First-principles data

crystal & space group & case & measured & method & remark & result \\
\hline
NaHTe & P2_1/m & - & - & DD-PBE0 & - & calculated band gap Eg 3.27 eV \\
PuIn3 & Pm-3m & - & - & PBEsol+SOC & - & total magnetic moment per atom 0.00 Bohr magnetons per atom \\
VMn & Imma & - & - & PET-OMat-S (machine-learned potential) & - & ΔHf -0.22 eV per atom \\
WCl6 (tungsten(VI) chloride) & R-3 & at 4.5 GPa & - & r2SCAN+D3(BJ) & doubtful & electron effective mass m* 1.03 m_0 \\
ScCsSe2O8 & P-3m1 & - & - & DFT (r2SCAN) & - & calculated smallest valence-to-conduction band gap at the same k-point 4.449 eV \\
GeBiSbTe4 & Cm & -3.6% biaxial strain in the (100) plane & unstrained GeBiSbTe4 (trigonal, R-3m): band gap = 0.2 eV & LAK & doubtful: the gap is so narrow that the bands may be crossed or inverted & calculated band gap Eg 0.06 eV \\
Zn7S3Se4 & Imm2 & -1% biaxial strain in the (001) plane & - & Stillinger-Weber (force field) & - & strain energy per atom 1.574 meV/atom; average in-plane stress (σxx + σyy)/2 (tensile > 0) -1.171 GPa \\
Cs2InCrCl6 & Fm-3m & on the lattice of Cs2InCrBr6 & - & PBEsol+DMFT & - & largest paramagnetic-state d-shell local moment at long times 3.108 μB; largest unscreened (instantaneous) d-shell local moment 3.263 μB \\
Lu2Co3NiSi4 & Ibam & Ibam site ordering, fraction of unlike pairs = 50% & - & r2SCAN+rVV10 & doubtful: it includes the strain energy of another functional's geometry & ΔHf -0.79 eV per atom \\
ZrPt6Ag & P4/mmm & +2.4% biaxial strain in the (001) plane & - & MS-PBEl & - & density of states N(E) averaged over approximately EF ± 0.2 eV 0.892 states/eV per atom; strain energy per atom 14.12 meV/atom; average in-plane stress (σxx + σyy)/2 (tensile > 0) 5.759 GPa \\
hcp cadmium metal & P6_3/mmc & at 4.5 GPa & - & DFT (PBEsol) & doubtful & ⟨vF⟩ 12.63 10⁵ m/s \\
Sn9Si2C & P3m1 & - & - & PET-MAD-S 1.6 (machine-learned potential) & - & atomic volume 29.3 Å^3/atom \\
ZrSiTe (zirconium silicon telluride) & - & nanosheet, uniaxial Δa/a0 = +3%, with a the shortest lattice vector & - & CHGNet 0.3.0 (machine-learned potential) & without LO-TO splitting & highest optical phonon frequency at Γ 288 cm⁻¹ \\
MgCdGe & F-43m & under uniaxial strain of +1.5% in the [111] direction & - & hybrid DFT (HSE06) & - & atomic volume 22.4 Å^3/atom \\
WTi2S2Te4 & P3m1 & on the lattice of WMo2S2Te4 & - & vdW-DF-cx & - & density of states N(E) averaged over approximately EF ± 0.2 eV 0.748 states/eV per atom \\
HgZnSeTe & Pmn2_1 & under uniaxial strain of -1% in the [100] direction & - & Stillinger-Weber (force field) & - & strain energy per atom 0.415 meV/atom; stress along the uniaxial loading direction (positive for tension) -0.481 GPa \\